Relaxed structures from a DFT study of SiHCl2 adsorbed on Si-terminated NiSi2(111) precovered with 15.6 Ni per nm²

They can include metastable forms and reference structures, such as a clean host or a free molecule. Learned potentials proposed many of the starting structures, and made any amorphous part.

A slab (Cl2HNi54Si73), relaxed in rev-vdW-DF2 with the first 54 atoms held:
130
Lattice="11.5344 0 0 -5.7672 9.9891 0 0 0 30" pbc="T T F"
Si 0 2.22 6
Si 3.845 2.22 6
Si 7.69 2.22 6
Si -1.922 5.55 6
Si 1.922 5.55 6
Si 5.767 5.55 6
Si -3.845 8.879 6
Si 0 8.879 6
Si 3.845 8.879 6
Ni 1.922 1.11 6.785
Ni 5.767 1.11 6.785
Ni 9.612 1.11 6.785
Ni 0 4.44 6.785
Ni 3.845 4.44 6.785
Ni 7.69 4.44 6.785
Ni -1.922 7.769 6.785
Ni 1.922 7.769 6.785
Ni 5.767 7.769 6.785
Si 0 0 7.57
Si 3.845 0 7.57
Si 7.69 0 7.57
Si -1.922 3.33 7.57
Si 1.922 3.33 7.57
Si 5.767 3.33 7.57
Si -3.845 6.659 7.57
Si 0 6.659 7.57
Si 3.845 6.659 7.57
Si 1.922 1.11 9.139
Si 5.767 1.11 9.139
Si 9.612 1.11 9.139
Si 0 4.44 9.139
Si 3.845 4.44 9.139
Si 7.69 4.44 9.139
Si -1.922 7.769 9.139
Si 1.922 7.769 9.139
Si 5.767 7.769 9.139
Ni 0 0 9.924
Ni 3.845 0 9.924
Ni 7.69 0 9.924
Ni -1.922 3.33 9.924
Ni 1.922 3.33 9.924
Ni 5.767 3.33 9.924
Ni -3.845 6.659 9.924
Ni 0 6.659 9.924
Ni 3.845 6.659 9.924
Si 0 2.22 10.709
Si 3.845 2.22 10.709
Si 7.69 2.22 10.709
Si -1.922 5.55 10.709
Si 1.922 5.55 10.709
Si 5.767 5.55 10.709
Si -3.845 8.879 10.709
Si 0 8.879 10.709
Si 3.845 8.879 10.709
Si -1.91 3.32 12.293
Si 1.933 3.323 12.278
Si 5.78 3.323 12.281
Si -3.832 6.652 12.291
Si 0.014 6.653 12.293
Si 3.858 6.654 12.283
Si -5.756 9.98 12.283
Si -1.91 9.982 12.281
Si 1.936 9.981 12.281
Ni 0.02 2.208 13.04
Ni 3.854 2.215 13.036
Ni 7.695 2.204 13.042
Ni -1.911 5.543 13.045
Ni 1.943 5.538 13.04
Ni 5.778 5.541 13.043
Ni -3.832 8.874 13.043
Ni 0.016 8.882 13.042
Ni 3.855 8.874 13.034
Si 9.628 1.101 13.92
Si 0.014 4.431 13.925
Si 7.701 4.423 13.926
Si -1.903 7.768 13.926
Si 1.939 7.76 13.919
Si 5.769 7.768 13.918
Si 1.933 1.096 13.95
Si 5.774 1.106 13.954
Si 3.862 4.438 13.95
Si 3.838 2.224 15.342
Si 0.018 2.209 15.384
Si 7.71 2.182 15.387
Si -1.915 5.545 15.403
Si 1.94 5.54 15.384
Si 5.799 5.562 15.383
Si -3.841 8.845 15.383
Si 0.043 8.88 15.386
Si 3.841 8.883 15.397
Ni 1.953 1.077 16.217
Ni 5.744 1.122 16.222
Ni 9.646 1.099 16.162
Ni 0.024 4.426 16.165
Ni 3.887 4.43 16.218
Ni 7.7 4.397 16.166
Ni 1.951 7.746 16.161
Ni -1.881 7.783 16.166
Ni 5.756 7.775 16.16
Ni 0.012 2.191 17.599
Ni 3.836 2.227 17.561
Ni 7.716 2.159 17.604
Ni -1.923 5.551 17.62
Ni 1.952 5.554 17.598
Ni 5.787 5.575 17.597
Ni -3.858 8.851 17.596
Ni 0.067 8.885 17.603
Ni 3.842 8.882 17.627
Si 5.822 3.339 17.866
Si -1.902 9.937 17.852
Si 1.894 3.347 17.999
Si -1.908 3.32 18.159
Si 3.863 6.644 18.169
Si 0.015 6.652 18.162
Si -5.745 9.982 18.171
Si -3.826 6.649 18.298
Si 1.936 9.981 18.313
Ni 9.64 1.108 18.737
Ni 0.015 4.431 18.712
Ni 7.686 4.406 18.705
Ni 1.939 7.746 18.737
Ni -1.895 7.792 18.704
Ni 5.772 7.767 18.727
Ni 2.001 1.132 18.812
Ni 5.724 1.134 18.822
Ni 3.865 4.368 18.81
Si 3.977 2.125 19.861
H 5.344 1.346 20.384
Cl 2.532 1.069 21.096
Cl 4.144 3.903 21.092

A slab (Cl2HNi54Si73), relaxed in rev-vdW-DF2 with the first 54 atoms held:
130
Lattice="11.5344 0 0 -5.7672 9.9891 0 0 0 30" pbc="T T F"
Si 0 2.22 6
Si 3.845 2.22 6
Si 7.69 2.22 6
Si -1.922 5.55 6
Si 1.922 5.55 6
Si 5.767 5.55 6
Si -3.845 8.879 6
Si 0 8.879 6
Si 3.845 8.879 6
Ni 1.922 1.11 6.785
Ni 5.767 1.11 6.785
Ni 9.612 1.11 6.785
Ni 0 4.44 6.785
Ni 3.845 4.44 6.785
Ni 7.69 4.44 6.785
Ni -1.922 7.769 6.785
Ni 1.922 7.769 6.785
Ni 5.767 7.769 6.785
Si 0 0 7.57
Si 3.845 0 7.57
Si 7.69 0 7.57
Si -1.922 3.33 7.57
Si 1.922 3.33 7.57
Si 5.767 3.33 7.57
Si -3.845 6.659 7.57
Si 0 6.659 7.57
Si 3.845 6.659 7.57
Si 1.922 1.11 9.139
Si 5.767 1.11 9.139
Si 9.612 1.11 9.139
Si 0 4.44 9.139
Si 3.845 4.44 9.139
Si 7.69 4.44 9.139
Si -1.922 7.769 9.139
Si 1.922 7.769 9.139
Si 5.767 7.769 9.139
Ni 0 0 9.924
Ni 3.845 0 9.924
Ni 7.69 0 9.924
Ni -1.922 3.33 9.924
Ni 1.922 3.33 9.924
Ni 5.767 3.33 9.924
Ni -3.845 6.659 9.924
Ni 0 6.659 9.924
Ni 3.845 6.659 9.924
Si 0 2.22 10.709
Si 3.845 2.22 10.709
Si 7.69 2.22 10.709
Si -1.922 5.55 10.709
Si 1.922 5.55 10.709
Si 5.767 5.55 10.709
Si -3.845 8.879 10.709
Si 0 8.879 10.709
Si 3.845 8.879 10.709
Si -1.91 3.324 12.284
Si 1.936 3.323 12.285
Si 5.779 3.322 12.282
Si -3.831 6.65 12.283
Si 0.013 6.651 12.296
Si 3.857 6.65 12.282
Si -5.752 9.983 12.288
Si -1.909 9.981 12.284
Si 1.933 9.983 12.283
Ni 0.013 2.221 13.036
Ni 3.859 2.212 13.04
Ni 7.702 2.213 13.039
Ni -1.917 5.537 13.047
Ni 1.945 5.536 13.046
Ni 5.78 5.541 13.037
Ni -3.824 8.867 13.036
Ni 0.013 8.882 13.047
Ni 3.851 8.869 13.031
Si 1.921 1.095 13.91
Si 9.637 1.096 13.906
Si 0.012 4.444 13.934
Si -1.9 7.753 13.933
Si 1.927 7.756 13.926
Si 5.781 7.776 13.904
Si 5.78 1.109 13.952
Si 3.864 4.429 13.95
Si 7.698 4.432 13.951
Si 0.014 2.246 15.392
Si 3.816 2.19 15.362
Si 7.751 2.188 15.363
Si -1.926 5.529 15.409
Si 1.943 5.535 15.403
Si 5.782 5.594 15.361
Si -3.797 8.854 15.391
Si 0.01 8.879 15.402
Si 3.836 8.856 15.377
Ni 9.67 1.078 16.147
Ni 5.792 7.804 16.145
Ni 1.898 1.074 16.151
Ni 5.793 1.13 16.213
Ni 3.894 4.421 16.211
Ni 7.669 4.408 16.214
Ni 0.015 4.463 16.179
Ni -1.877 7.736 16.18
Ni 1.911 7.744 16.17
Si 5.78 3.319 17.434
Ni 0.013 2.242 17.615
Ni 3.801 2.179 17.559
Ni 7.765 2.194 17.565
Ni -1.957 5.509 17.639
Ni 1.986 5.507 17.629
Ni 5.794 5.603 17.563
Ni -3.806 8.855 17.614
Ni 0.011 8.928 17.628
Ni 3.84 8.855 17.59
Si 0.022 6.651 18.085
Si -5.747 9.982 18.054
Si 3.871 -0.001 18.233
Si 7.692 0 18.176
Si 1.953 3.326 18.245
Si 3.862 6.629 18.192
Si -1.911 3.322 18.274
Si -3.828 6.646 18.258
Ni 1.925 1.095 18.715
Ni 9.64 1.079 18.705
Ni 0.019 4.452 18.726
Ni -1.887 7.753 18.725
Ni 1.931 7.757 18.707
Ni 5.771 7.781 18.705
Ni 5.774 1.286 18.81
Ni 4.019 4.331 18.809
Ni 7.612 4.38 18.825
Si 5.909 3.382 19.921
H 7.279 4.182 20.394
Cl 6.106 1.585 21.131
Cl 4.441 4.427 21.135

A slab (Cl2HNi54Si73), relaxed in rev-vdW-DF2 with the first 54 atoms held:
130
Lattice="11.5344 0 0 -5.7672 9.9891 0 0 0 30" pbc="T T F"
Si 0 2.22 6
Si 3.845 2.22 6
Si 7.69 2.22 6
Si -1.922 5.55 6
Si 1.922 5.55 6
Si 5.767 5.55 6
Si -3.845 8.879 6
Si 0 8.879 6
Si 3.845 8.879 6
Ni 1.922 1.11 6.785
Ni 5.767 1.11 6.785
Ni 9.612 1.11 6.785
Ni 0 4.44 6.785
Ni 3.845 4.44 6.785
Ni 7.69 4.44 6.785
Ni -1.922 7.769 6.785
Ni 1.922 7.769 6.785
Ni 5.767 7.769 6.785
Si 0 0 7.57
Si 3.845 0 7.57
Si 7.69 0 7.57
Si -1.922 3.33 7.57
Si 1.922 3.33 7.57
Si 5.767 3.33 7.57
Si -3.845 6.659 7.57
Si 0 6.659 7.57
Si 3.845 6.659 7.57
Si 1.922 1.11 9.139
Si 5.767 1.11 9.139
Si 9.612 1.11 9.139
Si 0 4.44 9.139
Si 3.845 4.44 9.139
Si 7.69 4.44 9.139
Si -1.922 7.769 9.139
Si 1.922 7.769 9.139
Si 5.767 7.769 9.139
Ni 0 0 9.924
Ni 3.845 0 9.924
Ni 7.69 0 9.924
Ni -1.922 3.33 9.924
Ni 1.922 3.33 9.924
Ni 5.767 3.33 9.924
Ni -3.845 6.659 9.924
Ni 0 6.659 9.924
Ni 3.845 6.659 9.924
Si 0 2.22 10.709
Si 3.845 2.22 10.709
Si 7.69 2.22 10.709
Si -1.922 5.55 10.709
Si 1.922 5.55 10.709
Si 5.767 5.55 10.709
Si -3.845 8.879 10.709
Si 0 8.879 10.709
Si 3.845 8.879 10.709
Si -1.909 3.323 12.285
Si 1.937 3.323 12.283
Si 5.78 3.323 12.281
Si -3.831 6.649 12.285
Si 0.013 6.648 12.285
Si 3.86 6.65 12.297
Si -5.754 9.981 12.286
Si -1.911 9.979 12.29
Si 1.935 9.981 12.285
Ni 0.02 2.215 13.035
Ni 3.859 2.218 13.038
Ni 7.696 2.215 13.033
Ni -1.91 5.541 13.045
Ni 1.928 5.535 13.048
Ni 5.792 5.534 13.046
Ni -3.841 8.865 13.039
Ni 0.019 8.866 13.039
Ni 3.858 8.879 13.042
Si 1.947 1.092 13.917
Si 5.769 1.095 13.915
Si 9.624 1.115 13.919
Si 3.86 4.442 13.931
Si -1.914 7.773 13.917
Si 1.947 7.755 13.931
Si 5.767 7.752 13.934
Si 0.005 4.428 13.96
Si 7.71 4.427 13.96
Si 0.055 2.177 15.368
Si 3.861 2.242 15.389
Si 7.67 2.184 15.364
Si 1.916 5.528 15.402
Si 5.809 5.524 15.404
Si -1.912 5.593 15.38
Si -3.875 8.844 15.399
Si 0.048 8.845 15.39
Si 3.858 8.895 15.403
Ni 1.989 1.063 16.157
Ni 5.746 1.067 16.156
Ni 9.627 1.136 16.164
Ni -0.021 4.398 16.223
Ni 7.755 4.389 16.228
Ni 3.867 4.459 16.174
Ni 1.977 7.743 16.176
Ni 5.739 7.732 16.18
Ni -1.91 7.815 16.158
Ni 0.061 2.17 17.574
Ni 3.851 2.235 17.609
Ni 7.646 2.175 17.571
Si -1.883 3.341 17.635
Ni 1.892 5.515 17.621
Ni 5.829 5.512 17.626
Ni -1.913 5.604 17.585
Ni -3.873 8.84 17.623
Ni 0.026 8.838 17.611
Ni 3.865 8.935 17.635
Si 3.859 6.649 18.034
Si -1.922 9.971 18.042
Si 1.93 3.325 18.232
Si 5.771 3.322 18.217
Si 1.932 9.96 18.197
Si 0.017 6.632 18.277
Si 7.699 6.625 18.303
Si 5.766 9.984 18.28
Ni 1.947 1.089 18.718
Ni 5.753 1.079 18.711
Ni 9.584 1.258 18.728
Ni 3.853 4.455 18.725
Ni 1.957 7.742 18.727
Ni 5.751 7.741 18.735
Ni -1.915 7.777 18.721
Ni 7.777 4.343 18.811
Ni -0.047 4.387 18.817
Si 8.927 2.869 20.19
H 8.063 4.307 20.354
Cl -0.772 3.824 20.96
Cl 8.082 1.976 21.878
